First-principles data

| compound | symmetry | system | theory | remark | highest Γ-point phonon frequency [1/cm] |
|---|---|---|---|---|---|
| Bi3InO | Pm-3m | - | r2SCAN | doubtful; without LO-TO splitting | 62 |
| monoclinic InGa3P3Sb | Pm | +2.25% shear strain between [010] and [100] | r2SCAN | without LO-TO splitting | 346 |
| HgZnSSe | R3m | -1.5% biaxial strain in the (0001) plane, other dimensions held | r2SCAN | without LO-TO splitting | 305 |
| orthorhombic Hf2ZrAl3 | Cmmm | - | HSE06 | without LO-TO splitting | 303 |
| orthorhombic La2ZnIn | Pmm2 | - | PBEsol | without LO-TO splitting | 148 |
| orthorhombic K3H2F | Immm | at 3 GPa | PBEsol | without LO-TO splitting | 786 |
| tetragonal MgZn2O3 | I-4m2 | at 4 GPa | PBEsol | without LO-TO splitting | 598 |
| monoclinic TaVC | Cm | - | PET-OMat-S (machine-learned potential) | without LO-TO splitting | 746 |
| 2H-BaNiO3 | - | -3% uniaxial strain along [0001] | SevenNet-0 (machine-learned potential) | without LO-TO splitting | 540 |
| rhombohedral RbSnP | R3m | - | r2SCAN | without LO-TO splitting | 302 |
| tetragonal AuSn2In | P4/mmm | - | PET-OMAD-S (machine-learned potential) | without LO-TO splitting | 120 |
| orthorhombic GeSi9 | Imm2 | - | PBEsol | without LO-TO splitting | 502 |
| α-CdSO4 | Pmn21 | - | r2SCAN | without LO-TO splitting | 1140 |
| trigonal HfTi2S4Se2 | P-3m1 | - | rVV10 | without LO-TO splitting | 333 |
| KMnSe2 | I-4m2 | - | PBEsol | without LO-TO splitting | 262 |
| hexagonal CaZnSn | P63mc | at 0.5 GPa | HSE06 | without LO-TO splitting | 226 |